Computed values

With r²SCAN+rVV10, we obtain for a film of cubic TaN(100) on trigonal Si3N4(10-10) a shortest distance across the interface of 1.68 Å and an interface dipole (ID) of -2.79 eV.

Calculations on ZrS2/MgAl2S4 bilayer with r²SCAN+rVV10 yield a binding energy per unit area of 12.9 meV/Å^2, an interface spacing of 3.37 Å and an interfacial dipole shift of 0.112 eV.